Computed values

With DFT-r2SCAN, we obtain for La<sub>2</sub>IrPd<sub>3</sub>Sn<sub>4</sub> [P-4m2, no. 115] an interband contribution to ε<sub>2</sub> at 0.5 eV of 78, an interband contribution to ε<sub>2</sub> at 0.75 eV of 39, an interband contribution to ε<sub>2</sub> at 1 eV of 24, an interband contribution to ε<sub>2</sub> at 1.25 eV of 18, an interband contribution to ε<sub>2</sub> at 1.5 eV of 19 and an interband contribution to ε<sub>2</sub> at 2 eV of 13. Calculations on Hf<sub>4</sub>Au<sub>2</sub>CN [P-3m1, no. 164] with DFT-r2SCAN yield an interband contribution to ε<sub>2</sub> at 3 eV of 11 and an interband contribution to ε<sub>2</sub> at 5 eV of 6.8. With r2SCAN+rVV10, we obtain for ScPSe<sub>3</sub> [R-3, no. 148] an interband contribution to ε<sub>2</sub> at 3 eV of 5.8 and an interband contribution to ε<sub>2</sub> at 5 eV of 8.7. With DFT-r2SCAN, we obtain for Zr<sub>2</sub>NiIr<sub>3</sub>Si<sub>4</sub> [P-4m2, no. 115] an interband contribution to ε<sub>2</sub> at 3 eV of 13 and an interband contribution to ε<sub>2</sub> at 5 eV of 9.2. With DFT-r2SCAN, we obtain for MgIn6Ga2 [Immm] an interband contribution to ε<sub>2</sub> at 3 eV of 6.7 and an interband contribution to ε<sub>2</sub> at 5 eV of 1.3. Calculations on BaSrPtAu [P3m1] with DFT-r2SCAN yield an interband contribution to ε<sub>2</sub> at 3 eV of 6.1 and an interband contribution to ε<sub>2</sub> at 5 eV of 5.6. Calculations on Ni(O<sub>2</sub>)F [C222<sub>1</sub>, no. 20] with r2SCAN+U yield an interband contribution to ε<sub>2</sub> at 3 eV of 2.4 and an interband contribution to ε<sub>2</sub> at 5 eV of 1.3. Calculations on Ag4Cl5 [P-1] with r2SCAN+rVV10 yield an interband contribution to ε<sub>2</sub> at 3 eV of 0.22 and an interband contribution to ε<sub>2</sub> at 5 eV of 2.7. Calculations on TaCuAu<sub>2</sub> [P4mm, no. 99] with DFT-r2SCAN yield an interband contribution to ε<sub>2</sub> at 0.5 eV of 77, an interband contribution to ε<sub>2</sub> at 0.75 eV of 58, an interband contribution to ε<sub>2</sub> at 1 eV of 38, an interband contribution to ε<sub>2</sub> at 1.25 eV of 30, an interband contribution to ε<sub>2</sub> at 1.5 eV of 21 and an interband contribution to ε<sub>2</sub> at 2 eV of 16. With DFT-r2SCAN, we obtain for ScMg<sub>4</sub> [I4/mmm, no. 139] an interband contribution to ε<sub>2</sub> at 0.5 eV of 63, an interband contribution to ε<sub>2</sub> at 0.75 eV of 46, an interband contribution to ε<sub>2</sub> at 1 eV of 41, an interband contribution to ε<sub>2</sub> at 1.25 eV of 39, an interband contribution to ε<sub>2</sub> at 1.5 eV of 38 and an interband contribution to ε<sub>2</sub> at 2 eV of 22. With DFT-r2SCAN, we obtain for Y2Ni6Ga [C2/m] an interband contribution to ε<sub>2</sub> at 0.5 eV of 78, an interband contribution to ε<sub>2</sub> at 0.75 eV of 67, an interband contribution to ε<sub>2</sub> at 1 eV of 48, an interband contribution to ε<sub>2</sub> at 1.25 eV of 38, an interband contribution to ε<sub>2</sub> at 1.5 eV of 27 and an interband contribution to ε<sub>2</sub> at 2 eV of 18. Calculations on CaSnGe [Cmcm, no. 63] with DFT-r2SCAN yield an interband contribution to ε<sub>2</sub> at 3 eV of 11 and an interband contribution to ε<sub>2</sub> at 5 eV of 5.9. With DFT-r2SCAN, we obtain for MgAgZn<sub>2</sub> [Pmmn, no. 59] an interband contribution to ε<sub>2</sub> at 0.5 eV of 70, an interband contribution to ε<sub>2</sub> at 0.75 eV of 36, an interband contribution to ε<sub>2</sub> at 1 eV of 25, an interband contribution to ε<sub>2</sub> at 1.25 eV of 20, an interband contribution to ε<sub>2</sub> at 1.5 eV of 21 and an interband contribution to ε<sub>2</sub> at 2 eV of 34. With DFT-r2SCAN, we obtain for W2MoCr [P4/mmm] an interband contribution to ε<sub>2</sub> at 0.5 eV of 54, an interband contribution to ε<sub>2</sub> at 0.75 eV of 98, an interband contribution to ε<sub>2</sub> at 1 eV of 60, an interband contribution to ε<sub>2</sub> at 1.25 eV of 40, an interband contribution to ε<sub>2</sub> at 1.5 eV of 30 and an interband contribution to ε<sub>2</sub> at 2 eV of 24. With r2SCAN+rVV10, we obtain for La<sub>4</sub>SiPSe<sub>2</sub> [P2/m, no. 10] an interband contribution to ε<sub>2</sub> at 3 eV of 7.5 and an interband contribution to ε<sub>2</sub> at 5 eV of 7.4. With DFT-r2SCAN, we obtain for LaCu<sub>6</sub>Ge<sub>2</sub> [P4/mmm, no. 123] an interband contribution to ε<sub>2</sub> at 0.5 eV of 72, an interband contribution to ε<sub>2</sub> at 0.75 eV of 43, an interband contribution to ε<sub>2</sub> at 1 eV of 27, an interband contribution to ε<sub>2</sub> at 1.25 eV of 23, an interband contribution to ε<sub>2</sub> at 1.5 eV of 20 and an interband contribution to ε<sub>2</sub> at 2 eV of 17.